First-principles data

Calculations on the reaction Si-O + H2 → Si-H + H-O of one molecule with one Si-O bond in a-MgSiO$_3$ (at one typical 1.68 Å bond of the attacked SiO4 unit, leaving O shared by 2 Si and 1 Mg, its other bonds at 90° and 154° to this one) with r2SCAN+rVV10 (remark: not checked against measurements; a learned potential made the glass; the search is unsure in glasses with a metal) yield an energy of the molecule beside the bond before it reacts (relative to the free gas and the empty glass) of -0.08 eV.
Calculations on the reaction Si-N + HBr → Si-Br + H-N of one molecule with one Si-N bond in amorphous SiOCN network in which 11% of the atoms are hydrogen (simulation cell Si$_{40}$O$_{40}$N$_{18}$C$_{10}$H$_{14}$) (one typical site, d(Si–N) = 1.78 Å, ∠Si–N–Si = 109° and 126° to this bond, attacked Si coordination 1 O + 2 N + 1 C, leaving N coordination 3 Si) with rev-vdW-DF2 on r2SCAN+rVV10 geometries (remark: not checked against measurements; the glass is a bond-switching model) yield an energy of the molecule beside the bond before it reacts (relative to the free gas and the empty glass) of -0.59 eV.
Calculations on the reaction C=C + HBr → C(Br)-CH of one molecule with one C=C bond in hydrogen-containing amorphous carbon (36 at.% H, cell formula C$_{96}$H$_{54}$) (at one 1.34 Å bond picked for a low transition state, with the attacked C bonded to 3 C, and the double bond's other C to 1 H and 2 C at angles of 119° and 126° to the bond) with rev-vdW-DF2 on r2SCAN+rVV10 geometries (remark: not checked against measurements; the glass is a bond-switching model) yield an energy of the molecule beside the bond before it reacts (relative to the free gas and the empty glass) of -0.01 eV.
Calculations on the reaction Ti-O + NH3 → Ti-NH2 + H-O of one molecule with one Ti-O bond in amorphous TiSi2O6 (at one 1.79 Å bond picked as typical, with the attacked Ti bonded to 5 O, and the leaving O to 2 Ti at an angle of 120° to the bond) with rev-vdW-DF2 on r2SCAN+rVV10 geometries (remark: not checked against measurements; a learned potential made the glass; other bonds change too; the search is unsure in glasses with a metal) yield an energy of the molecule beside the bond before it reacts (relative to the free gas and the empty glass) of -0.48 eV.
Calculations on the reaction Ti-O + NH3 → Ti-NH2 + H-O of one molecule with one Ti-O bond in a-SrTiO$_3$ (attack on Ti in one TiO5 unit, breaking a representative 1.83 Å bond to O with 2 Ti and 2 Sr neighbors at 90°, 94° and 129° to that bond) with rev-vdW-DF2 on r2SCAN+rVV10 geometries (remark: not checked against measurements; a learned potential made the glass; other bonds change too; the search is unsure in glasses with a metal) yield an energy of the molecule beside the bond before it reacts (relative to the free gas and the empty glass) of 0.84 eV.
With r2SCAN+rVV10, we obtain for the reaction Sn-O + NH3 → Sn-NH2 + H-O of one molecule with one Sn-O bond in a-SnO$_2$ (for one representative 2.06 Å Sn–O bond, attacked Sn coordinated by 5 O, leaving O by 3 Sn, at 119° and 131° to the breaking bond) (remark: not checked against measurements; a learned potential made the glass; other bonds change too; the search is unsure in glasses with a metal) an energy of the molecule beside the bond before it reacts (relative to the free gas and the empty glass) of 1.91 eV.
Calculations on the reaction Si-Si + H2S → Si-SH + H-Si of one molecule with one Si-Si bond in hydrogenated a-SiC containing 42 atom % H (Si$_{40}$C$_{44}$H$_{60}$ supercell) (single representative site, bond length 2.31 Å, nearest neighbors 1 H, 2 C and 1 Si for the attacked Si and 2 C and 2 Si for the leaving Si, whose other bonds lie at 103°, 113° and 114° to the breaking bond) with r2SCAN on r2SCAN+rVV10 geometries (remark: not checked against measurements; the glass is a bond-switching model) yield an energy of the molecule beside the bond before it reacts (relative to the free gas and the empty glass) of 0.63 eV.
With PBE0-D3(BJ) on r2SCAN+rVV10 geometries, we obtain for the reaction Na-O + H2 → Na-H + H-O of one molecule with one Na-O bond in a-Na$_2$Si$_2$O$_5$ (at one 2.34 Å bond picked for a low transition state and for a low product, with the attacked Na bonded to 4 O, and the leaving O to 1 Si and 3 Na at angles of 101°, 104° and 135° to the bond) (remark: not checked against measurements; a learned potential made the glass; the search is unsure in glasses with a metal) an energy of the molecule beside the bond before it reacts (relative to the free gas and the empty glass) of -0.17 eV.
With PBE0-D3(BJ) on r2SCAN+rVV10 geometries, we obtain for the reaction Ge-O + HBr → Ge-Br + H-O of one molecule with one Ge-O bond in amorphous GeO2 (at one 1.75 Å bond picked as typical, with the attacked Ge bonded to 4 O, and the leaving O to 2 Ge at an angle of 135° to the bond) (remark: not checked against measurements; a learned potential made the glass) an energy of the molecule beside the bond before it reacts (relative to the free gas and the empty glass) of -0.46 eV.
With PBE0-D3(BJ) on r2SCAN+rVV10 geometries, we obtain for the reaction Si-O + HBr → Si-Br + H-O of one molecule with one Si-O bond in a-SiO$_2$ (normal density, bond-switching model) (one scissile bond of 1.62 Å selected for a low-lying transition state, with 4 O around the target Si and 2 Si around the leaving O, whose other bond is at 122° to it) (remark: not checked against measurements; the glass is a bond-switching model) an energy of the molecule beside the bond before it reacts (relative to the free gas and the empty glass) of 0.14 eV.
With r2SCAN+rVV10, we obtain for the reaction Te-O + H2O → Te-OH + H-O of one molecule with one Te-O bond in amorphous TeO2 (at one 2.13 Å bond picked for a low transition state, with the attacked Te bonded to 4 O, and the leaving O to 2 Te at an angle of 112° to the bond) (remark: not checked against measurements; a learned potential made the glass; other bonds change too) an energy of the molecule beside the bond before it reacts (relative to the free gas and the empty glass) of -0.61 eV.
Calculations on the reaction Al-O + H2 → Al-H + H-O of one molecule with one Al-O bond in a-Zr$_2$Al$_2$O$_7$ (at one typical 1.83 Å bond of the attacked AlO5 unit, leaving O shared by 2 Al and 1 Zr, its other bonds at 105° and 152° to this one) with r2SCAN+rVV10 (remark: not checked against measurements; a learned potential made the glass; the search is unsure in glasses with a metal) yield an energy of the molecule beside the bond before it reacts (relative to the free gas and the empty glass) of 0.59 eV.
Calculations on the reaction B-O + CH3OH → B-OCH3 + H-O of one molecule with one B-O bond in BPSG with an atomic ratio B:P:Si = 3:2:14 (modeled as Si$_{28}$B$_6$P$_4$O$_{75}$) (at one 1.37 Å bond of the attacked BO3 unit, selected for low transition-state energy, the leaving O bridging 1 B and 1 Si at an angle of 125°) with PBE0-D3(BJ) on r2SCAN+rVV10 geometries (remark: not checked against measurements; the glass is a bond-switching model) yield an energy of the molecule beside the bond before it reacts (relative to the free gas and the empty glass) of -0.59 eV.
With r2SCAN on r2SCAN+rVV10 geometries, we obtain for the reaction Si-O + H2S → Si-SH + H-O of one molecule with one Si-O bond in phosphosilicate glass (PSG) with P:Si = 1:8 (Si$_{32}$P$_4$O$_{74}$ model) (one scissile bond of 1.62 Å selected for a low-lying transition state, with 4 O around the target Si and 2 Si around the leaving O, whose other bond is at 132° to it) (remark: not checked against measurements; the glass is a bond-switching model) an energy of the molecule beside the bond before it reacts (relative to the free gas and the empty glass) of 0.13 eV.
Calculations on the reaction Si-Si + HCl → Si-Cl + H-Si of one molecule with one Si-Si bond in amorphous SiOₓ with x = 1.5 (modelled as Si44O66) (at one 2.33 Å bond picked as typical, with the attacked Si bonded to 3 O and 1 Si, and the leaving Si to 1 O and 3 Si at angles of 104°, 108° and 114° to the bond) with r2SCAN on r2SCAN+rVV10 geometries (remark: not checked against measurements; the glass is a bond-switching model) yield an energy of the molecule beside the bond before it reacts (relative to the free gas and the empty glass) of 0.04 eV.
With r2SCAN+rVV10, we obtain for the reaction Si-C + H2S → Si-SH + H-C of one molecule with one Si-C bond in silicon oxycarbide (amorphous, 9 at% C, 0 at% H, model formula Si$_{42}$C$_{10}$O$_{64}$) (for a representative 1.93 Å bond between the Si under attack (bound to 2 O, 2 C) and the leaving-group C (bound to 4 Si, at 108°, 111° and 127° to the bond)) (remark: not checked against measurements; the glass is a bond-switching model) an energy of the molecule beside the bond before it reacts (relative to the free gas and the empty glass) of -0.44 eV.
Calculations on the reaction Zr-O + H2S → Zr-SH + H-O of one molecule with one Zr-O bond in a-ZrO$_2$ (scissile bond of 1.96 Å chosen to give a low-energy product, attacked Zr center 6-fold coordinated by O, departing O 2-fold by Zr with a bond angle of 146°) with r2SCAN on r2SCAN+rVV10 geometries (remark: not checked against measurements; a learned potential made the glass; other bonds change too; the search is unsure in glasses with a metal) yield an energy of the molecule beside the bond before it reacts (relative to the free gas and the empty glass) of 1.28 eV.
With rev-vdW-DF2 on r2SCAN+rVV10 geometries, we obtain for the reaction Se-Se + HCl → Se-Cl + H-Se of one molecule with one Se-Se bond in a-GeSe$_2$ (at one 2.4 Å bond picked for a low transition state, with the attacked Se bonded to 1 Ge and 1 Se, and the leaving Se to 1 Ge and 1 Se at an angle of 94° to the bond) (remark: not checked against measurements; a learned potential made the glass) an energy of the molecule beside the bond before it reacts (relative to the free gas and the empty glass) of 0.14 eV.
With r2SCAN+rVV10, we obtain for the reaction Si-O + H2S → Si-SH + H-O of one molecule with one Si-O bond in F-doped silicon oxide (SiOF) with 7 at.% F (amorphous Si$_{36}$F$_8$O$_{68}$ model) (at one 1.59 Å bond picked as typical, with the attacked Si bonded to 1 F and 3 O, and the leaving O to 2 Si at an angle of 153° to the bond) (remark: not checked against measurements; the glass is a bond-switching model) an energy of the molecule beside the bond before it reacts (relative to the free gas and the empty glass) of -0.31 eV.
With r2SCAN on r2SCAN+rVV10 geometries, we obtain for the reaction Si-O + HBr → Si-Br + H-O of one molecule with one Si-O bond in a-SiO$_2$ with OH:Si = 1:6 (Si$_{36}$O$_{75}$H$_6$ cell) (one scissile bond of 1.64 Å selected for a low-lying transition state, with 4 O around the target Si and 2 Si around the leaving O, whose other bond is at 125° to it) (remark: not checked against measurements; the glass is a bond-switching model) an energy of the molecule beside the bond before it reacts (relative to the free gas and the empty glass) of -0.18 eV.
Calculations on the reaction Ge-Se + H2 → Ge-H + H-Se of one molecule with one Ge-Se bond in amorphous GeSe (at one 2.52 Å bond picked as typical, with the attacked Ge bonded to 3 Se, and the leaving Se to 2 Ge at an angle of 109° to the bond) with rev-vdW-DF2 on r2SCAN+rVV10 geometries (remark: not checked against measurements; a learned potential made the glass; includes a lasting rearrangement of the glass) yield an energy of the molecule beside the bond before it reacts (relative to the free gas and the empty glass) of 0.26 eV.
With PBE0-D3(BJ) on r2SCAN+rVV10 geometries, we obtain for the reaction B-N + CH3OH → B-OCH3 + H-N of one molecule with one B-N bond in amorphous SiBCN with 8% H (modelled as Si28B24N54C8H10) (at one 1.44 Å bond picked as typical, with the attacked B bonded to 2 N and 1 C, and the leaving N to 2 B and 1 Si at angles of 117° and 121° to the bond) (remark: not checked against measurements; the glass is a bond-switching model; other bonds change too; this glass's gap and easiest reactions may be those of defects; counted from a lower form of the glass) an energy of the molecule beside the bond before it reacts (relative to the free gas and the empty glass) of -0.62 eV.
With PBE0-D3(BJ) on r2SCAN+rVV10 geometries, we obtain for the reaction La-O + CH3OH → La-OCH3 + H-O of one molecule with one La-O bond in a-LaAlO$_3$ (for one 2.33 Å bond chosen as representative, with 7 O around the La under attack and 1 Al plus 2 La around the leaving O, at 98° and 131° to the bond) (remark: not checked against measurements; a learned potential made the glass; other bonds change too; the search is unsure in glasses with a metal; includes a lasting rearrangement of the glass) an energy of the molecule beside the bond before it reacts (relative to the free gas and the empty glass) of 0.77 eV.
Calculations on the reaction Ga-O + NH3 → Ga-NH2 + H-O of one molecule with one Ga-O bond in a-Ga$_2$O$_3$ (attack at Ga 4-fold coordinated by O, leaving O 2-fold coordinated by Ga with a 103° bond angle, one 1.79 Å bond chosen for low TS and product energies) with rev-vdW-DF2 on r2SCAN+rVV10 geometries (remark: not checked against measurements; a learned potential made the glass; other bonds change too; the search is unsure in glasses with a metal; includes a lasting rearrangement of the glass) yield an energy of the molecule beside the bond before it reacts (relative to the free gas and the empty glass) of -1.06 eV.